Simulation summary

Formula  Case  Theory  Remark  Result
Al3O3N in non-crystalline form  one Ar atom, bottleneck of one simulation cell, ring of 5 Al + 1 N + 4 O, centred 0.71 Å from the closest atom of the pristine glass, closest contact Ar···Al 2.36 Å  r2SCAN+rVV10  not checked against measurements; a learned potential made the glass; bonds of the glass change; one of the path's saddles is unconfirmed, so the barrier may be too low  activation energy for permeation, from the gas phase to the top of the easiest path through the glass 5.37 eV; activation energy for diffusion, from the most stable site to the top of the easiest path through the glass 3.43 eV; ΔE_ZPE for the barrier to permeation 0.04 eV
Si28B6P4O75 model of BPSG with three B and two P for every 14 Si  one NO molecule, site: bottleneck of one cell, ring atoms: 5 Si, 3 B, 2 P, 10 O, center to nearest atom of undisturbed glass: 1.93 Å, closest contact: N–O 2.33 Å  r2SCAN+rVV10  not checked against measurements; the glass is a bond-switching model; the search can miss sites where the gas takes an electron or reacts  activation energy for permeation, from the gas phase to the top of the easiest path through the glass 0.68 eV; activation energy for diffusion, from the most stable site to the top of the easiest path through the glass 1.10 eV; ΔE_ZPE for the barrier to permeation 0.05 eV
p-OSG (SiCOH) with 2 CH3 per 3 Si (cell composition Si27C18O45H54)  one Ar atom, diffusion bottleneck in a single cell, its center 2.87 Å from the closest atom of the guest-free glass, closest contact d(Ar–H) = 2.98 Å  r2SCAN+rVV10  not checked against measurements; the glass is a bond-switching model; the top is approximate, as no saddle converged  activation energy for permeation, from the gas phase to the top of the easiest path through the glass -0.09 eV; activation energy for diffusion, from the most stable site to the top of the easiest path through the glass 0.08 eV; ΔE_ZPE for the barrier to permeation 0.00 eV
amorphous carbon hydrogenated to 36 at.% H (model composition C96H54)  one CO molecule, diffusion bottleneck in a single cell, its center 1.75 Å from the closest atom of the guest-free glass, closest contact d(O–H) = 1.78 Å  r2SCAN on r2SCAN+rVV10 geometries  not checked against measurements; the glass is a bond-switching model; for the intact gas, which may also react with the glass  activation energy for permeation, from the gas phase to the top of the easiest path through the glass 2.18 eV; activation energy for diffusion, from the most stable site to the top of the easiest path through the glass 2.25 eV
ordinary-density a-SiO2 constructed with a bond-switching algorithm  one Ne atom, in the ring of 7 Si and 7 O forming one cell's limiting constriction, whose centre lies 2.23 Å from the nearest atom of the undistorted network, shortest contact 2.44 Å for Ne···O  r2SCAN on r2SCAN+rVV10 geometries  the same calculation in r2SCAN+rVV10 missed its lab check on average over such films; the glass is a bond-switching model  activation energy for permeation, from the gas phase to the top of the easiest path through the glass 0.37 eV; activation energy for diffusion, from the most stable site to the top of the easiest path through the glass 0.43 eV
amorphous SiO2 with one OH group to six Si (modelled as Si36O75H6)  one He atom, at one cell's bottleneck, in a ring of 7 Si and 7 O atoms, centred 1.98 Å from the nearest atom of the undisturbed glass, closest contact He to H 2.07 Å  rev-vdW-DF2 on r2SCAN+rVV10 geometries  not checked against measurements; the glass is a bond-switching model  activation energy for permeation, from the gas phase to the top of the easiest path through the glass 0.32 eV; activation energy for diffusion, from the most stable site to the top of the easiest path through the glass 0.38 eV
carbon-doped oxide (SiCOH) with one CH3 for every three Si (amorphous Si30C10O55H30 model)  one CO molecule  r2SCAN+rVV10  not checked against measurements; the glass is a bond-switching model; in some cells the gas only turns or shifts at the saddle, or the top is approximate, as no saddle converged, or a lower path may be missing  median permeation activation energy E_P (5 cells, maximum along the most favorable pathway through the glass, measured from the free gas) 0.37 eV; ZPE-corrected permeation barrier (highest point on the lowest-barrier path through the glass, relative to the free gas, median of 5 cells) 0.41 eV
amorphous SiOCN with 11 at.% H (Si40O40N18C10H14 model)  one triplet O2 molecule, at one cell's bottleneck, in a ring of 8 Si, 1 C, 2 N and 5 O atoms, centred 2.12 Å from the nearest atom of the undisturbed glass, closest contact O to H 2.27 Å  rev-vdW-DF2 on r2SCAN+rVV10 geometries  not checked against measurements; the glass is a bond-switching model; the search can miss sites where the gas takes an electron or reacts  activation energy for permeation, from the gas phase to the top of the easiest path through the glass 0.21 eV; activation energy for diffusion, from the most stable site to the top of the easiest path through the glass 0.48 eV
F-doped silicon oxide (SiOF) with 7 at.% F (amorphous Si36F8O68 model)  one HCl molecule, diffusion bottleneck in one simulation cell, ring of 11 Si + 11 O, center 2.2 Å from the nearest unperturbed host atom, closest contact d(H–F) = 2.31 Å  rev-vdW-DF2 on r2SCAN+rVV10 geometries  not checked against measurements; the glass is a bond-switching model  activation energy for permeation, from the gas phase to the top of the easiest path through the glass 0.69 eV; activation energy for diffusion, from the most stable site to the top of the easiest path through the glass 1.06 eV
TiO2 in non-crystalline form  one H2O molecule, diffusion bottleneck in a single cell, its center 2.04 Å from the closest atom of the guest-free glass, closest contact d(H–O) = 1.59 Å  PBE0-D3(BJ) on r2SCAN+rVV10 geometries  not checked against measurements; a learned potential made the glass; for the intact gas, which may also react with the glass; the gas only turns or shifts at the saddle; a lower path may be missing  activation energy for permeation, from the gas phase to the top of the easiest path through the glass 1.59 eV; activation energy for diffusion, from the most stable site to the top of the easiest path through the glass 2.11 eV
phosphosilicate glass (PSG) with P:Si = 1:8 (Si32P4O74 model)  one triplet O2 molecule, diffusion bottleneck in a single cell, its center 2.11 Å from the closest atom of the guest-free glass, closest contact d(O···O) = 2.49 Å  r2SCAN+rVV10  not checked against measurements; the glass is a bond-switching model; the search can miss sites where the gas takes an electron or reacts  activation energy for permeation, from the gas phase to the top of the easiest path through the glass 0.53 eV; activation energy for diffusion, from the most stable site to the top of the easiest path through the glass 0.83 eV; ΔE_ZPE for the barrier to permeation 0.04 eV
AlN in non-crystalline form  one He atom, bottleneck site of one supercell, within a ring formed by 4 Al and 4 N atoms, centred 1.69 Å from the closest atom of the undistorted network, shortest contact He···Al = 1.82 Å  r2SCAN+rVV10  not checked against measurements; a learned potential made the glass  activation energy for permeation, from the gas phase to the top of the easiest path through the glass 2.18 eV; activation energy for diffusion, from the most stable site to the top of the easiest path through the glass 1.59 eV; ΔE_ZPE for the barrier to permeation 0.09 eV
bridged organosilica glass (SiCOH) with 25% CH2 and 75% O bridges (simulated as Si32C16O48H32)  one Ne atom, diffusion bottleneck in a single cell, its center 1.85 Å from the closest atom of the guest-free glass, closest contact d(Ne–H) = 2.07 Å  rev-vdW-DF2 on r2SCAN+rVV10 geometries  not checked against measurements; the glass is a bond-switching model  activation energy for permeation, from the gas phase to the top of the easiest path through the glass 0.12 eV; activation energy for diffusion, from the most stable site to the top of the easiest path through the glass 0.17 eV
amorphous silicon oxycarbide with 9% C and no H (modelled as Si42C10O64)  one HCl molecule, at one cell's bottleneck, in a ring of 7 Si and 7 O atoms, centred 2.33 Å from the nearest atom of the undisturbed glass, closest contact H to O 2.19 Å  rev-vdW-DF2 on r2SCAN+rVV10 geometries  not checked against measurements; the glass is a bond-switching model; for the intact gas, which may also react with the glass  activation energy for permeation, from the gas phase to the top of the easiest path through the glass 1.17 eV; activation energy for diffusion, from the most stable site to the top of the easiest path through the glass 1.60 eV
hydrogenated amorphous silicon carbide (SiC:H) with 42% H (modelled as Si40C44H60)  one HF molecule, at one cell's bottleneck, centred 1.68 Å from the nearest atom of the undisturbed glass, closest contact H to H 1.30 Å  r2SCAN on r2SCAN+rVV10 geometries  not checked against measurements; the glass is a bond-switching model  activation energy for permeation, from the gas phase to the top of the easiest path through the glass 0.43 eV; activation energy for diffusion, from the most stable site to the top of the easiest path through the glass 0.75 eV
Al2SiO5 in non-crystalline form  one He atom, one amorphous cell, at its Al3Si2O5 ring bottleneck, nearest atom 1.78 Å from the center in the gas-free matrix, minimum penetrant–matrix distance He–O 2.06 Å  PBE0-D3(BJ) on r2SCAN+rVV10 geometries  not checked against measurements; a learned potential made the glass  activation energy for permeation, from the gas phase to the top of the easiest path through the glass 1.05 eV
amorphous Si4O5N2  one Xe atom, at one cell's bottleneck, in a ring of 6 Si, 3 N and 3 O atoms, centred 1.94 Å from the nearest atom of the undisturbed glass, closest contact Xe to Si 2.79 Å  r2SCAN+rVV10  not checked against measurements; a learned potential made the glass  activation energy for permeation, from the gas phase to the top of the easiest path through the glass 4.02 eV; activation energy for diffusion, from the most stable site to the top of the easiest path through the glass 4.22 eV; ΔE_ZPE for the barrier to permeation 0.02 eV
Ga2O3 in non-crystalline form  one H2O molecule, diffusion bottleneck in a single cell, its center 1.86 Å from the closest atom of the guest-free glass, closest contact d(H–O) = 1.37 Å  rev-vdW-DF2 on r2SCAN+rVV10 geometries  not checked against measurements; a learned potential made the glass; for the intact gas, which may also react with the glass; the gas reacts beyond the saddle; one of the path's saddles is unconfirmed, so the barrier may be too low  activation energy for permeation, from the gas phase to the top of the easiest path through the glass 2.38 eV
amorphous hydrogenated silicon carbonitride (a-SiCN:H) containing 39 at.% hydrogen (Si36N22C28H54 model)  one HCl molecule, bottleneck in one amorphous cell, ringed by 13 Si, 10 C and 3 N atoms, centred 1.73 Å from the closest atom of the unperturbed matrix, shortest contact d(H–H) = 1.98 Å  rev-vdW-DF2 on r2SCAN+rVV10 geometries  not checked against measurements; the glass is a bond-switching model; for the intact gas, which may also react with the glass  activation energy for permeation, from the gas phase to the top of the easiest path through the glass 0.76 eV; activation energy for diffusion, from the most stable site to the top of the easiest path through the glass 1.36 eV
Si44N62H26 model of a-SiN:H with 20% hydrogen content  one Xe atom, diffusion bottleneck in one simulation cell, ring of 7 Si + 7 N, center 1.38 Å from the nearest unperturbed host atom, closest contact d(Xe–H) = 2.28 Å  r2SCAN+rVV10  not checked against measurements; the glass is a bond-switching model; bonds of the glass change  activation energy for permeation, from the gas phase to the top of the easiest path through the glass 6.35 eV; ΔE_ZPE for the barrier to permeation 0.02 eV
HfO2 in non-crystalline form  one H2 molecule, diffusion bottleneck in a single cell, its center 1.46 Å from the closest atom of the guest-free glass, closest contact d(H–O) = 1.70 Å  r2SCAN+rVV10  not checked against measurements; a learned potential made the glass; bonds of the glass change; for the intact gas, which may also react with the glass; the gas reacts beyond the saddle; a lower path may be missing  activation energy for permeation, from the gas phase to the top of the easiest path through the glass 2.53 eV; activation energy for diffusion, from the most stable site to the top of the easiest path through the glass 1.94 eV; ΔE_ZPE for the barrier to permeation 0.21 eV
amorphous Al2O3  one H2 molecule  rev-vdW-DF2 on r2SCAN+rVV10 geometries  not checked against measurements; a learned potential made the glass  median permeation activation energy E_P (5 cells, maximum along the most favorable pathway through the glass, measured from the free gas) 2.06 eV; diffusion energy barrier ΔE_diff (top of the easiest pathway through the glass, with the lowest-energy site as zero), median value for 5 cells 1.85 eV
Nb2O5 in non-crystalline form  one He atom, in the ring of 6 Nb and 6 O forming one cell's limiting constriction, whose centre lies 1.99 Å from the nearest atom of the undistorted network, shortest contact 2.20 Å for He···O  PBE0-D3(BJ) on r2SCAN+rVV10 geometries  not checked against measurements; a learned potential made the glass  activation energy for permeation, from the gas phase to the top of the easiest path through the glass 0.57 eV; activation energy for diffusion, from the most stable site to the top of the easiest path through the glass 0.56 eV
organosilicate glass (SiCOH) with one methyl group to each Si (modelled as Si22C22O33H66)  one H2 molecule, at one cell's bottleneck, centred 1.74 Å from the nearest atom of the undisturbed glass, closest contact H to H 2.20 Å  PBE0-D3(BJ) on r2SCAN+rVV10 geometries  not checked against measurements; the glass is a bond-switching model  activation energy for permeation, from the gas phase to the top of the easiest path through the glass 0.03 eV; activation energy for diffusion, from the most stable site to the top of the easiest path through the glass 0.15 eV